crystal	symmetry	case	theory	remark	result
rhombohedral Ba2 Cd1 Cu1	#160	-	MACE-MPA-0 (machine-learned potential)	-	min. optical phonon freq. at Γ (imag. as negative) 49.83 cm-1
Nb3Ir2NiZnAl2	Amm2	-	PBEsol	-	Debye temperature from elastic constants 404.9 K
Hf2N2S	Immm	-	PBEsol	-	longest center-to-vertex distance in the Hf coordination polyhedron 2.129 Å
orthorhombic Ba1 Si4 Sr1	#71	-	PBEsol	-	mean density of states in a window of roughly ±0.2 eV centred on EF 0.520 states/eV per atom; Voigt–Reuss–Hill shear modulus 28.19 GPa; polycrystalline Young's modulus (Hill) 71.95 GPa; orientationally averaged unscreened plasma frequency 4.843 eV; direction-averaged ρλ 14.18 10⁻¹⁶ Ω m²; isotropic Poisson ratio (VRH) 0.276
Cd3Hg2S4Se	R3m	-	r2SCAN	-	V/N 26.3 Å³/atom
cubic Al1 Au1	#198	-	HSE06	-	min. optical phonon freq. at Γ (imag. as negative) 42.21 cm-1
hexagonal S2 Se2 Ti1 W1	#187	-	BEEF-vdW	without LO-TO splitting	highest optical phonon frequency at Γ 398 cm-1
Y2LuAlS6	R3	-	r2SCAN+SOC	-	calculated smallest direct gap 2.840 eV
tetragonal Hf1 In1 Zr1	#129	-	MACE-MPA-0 (machine-learned potential)	-	Voigt–Reuss–Hill shear modulus 27.87 GPa; polycrystalline Young's modulus (Hill) 76.20 GPa; elastic modulus C11 114.7 GPa; elastic modulus C12 100.5 GPa; elastic modulus C13 62.70 GPa; elastic modulus C33 182.6 GPa
trigonal Ta1 V2	#164	-	r2SCAN	-	ρ 10.46 g/cm3; average nearest-neighbor distance 2.650 Å; a 4.340 Å; cell parameter along the c axis 2.753 Å; average distance from the Ta site to its 8 nearest neighbors 2.706 Å
rhombohedral Ca1 Mn1 O6 Si2	#148	uniaxially strained by -3% along [11-20], zero transverse strain	r2SCAN	-	largest on-site spin moment 4.401 Bohr magnetons; longitudinal stress in uniaxial tension (+) or compression (−) -6.193 GPa
hexagonal bismuth selenobromide	#186	(0001) biaxial strain, ε = +0.75%	r2SCAN+D3(BJ)+SOC	-	V/N 31.9 Å³/atom
rhombohedral Mg1 N2 Zr1	#166	at p = 5 GPa	rSCAN	-	calculated bandgap energy 1.38 eV
monoclinic Ba4 Br1 I1 P2	#10	-	r2SCAN	-	total (electronic + ionic) dielectric constant 13.1
tetragonal C1 N3 Ti4	#139	-	PBEsol	-	elastic modulus C33 594.6 GPa; elastic modulus C44 187.6 GPa; isotropic Poisson ratio (VRH) 0.213; vL (polycrystal) 10.27 km s⁻¹; transverse elastic wave velocity in the polycrystal 6.203 km s⁻¹; Debye temperature from elastic constants 966.2 K
orthorhombic C2 Cu1 Y1	#38	-	PBEsol	-	bulk modulus B 149 GPa
InCdGaF6	P312	+3.6% biaxial strain in the (0001) plane	r2SCAN	-	min. optical phonon freq. at Γ (imag. as negative) 50.58 cm-1; average ε∞ 2.702; directionally averaged long-wavelength refractive index 1.644
orthorhombic Ag2 Cu1 Sn1	#44	-	r2SCAN	-	ΔHf 0.11 eV atom⁻¹
tetragonal Ag1 Co1 Ir1	#107	same cell size and shape as CoNiAg	PET-OMat-S (machine-learned potential)	without LO-TO splitting	highest optical phonon frequency at Γ 291 cm-1
cubic As1 Cs2 F6 Rb1	#225	+0.8% [110] uniaxial strain	HSE06	-	min. optical phonon freq. at Γ (imag. as negative) -79.02 cm-1
tetragonal Ag1 Cu1 Hf4	#123	-	PBEsol+SOC	-	mean density of states in a window of roughly ±0.2 eV centred on EF 0.516 states/eV per atom
monoclinic S4 Te3 Y4	#12	+3.6% shear, axes [100] and [010]	BLYP	-	calculated bandgap energy 1.47 eV
tetragonal Ag1 Cu2 I4	#111	(001) biaxial strain, ε = -1.2%	r2SCAN	-	energy relative to the unstrained structure 0.831 meV atom⁻¹; average in-plane stress (σxx + σyy)/2 (tensile > 0) -0.329 GPa
orthorhombic Ge1 Mg1 Pd1 Pt1	#47	-	mBEEF	-	mean density of states in a window of roughly ±0.2 eV centred on EF 0.432 states/eV per atom; average Fermi velocity 6.486 10⁵ m/s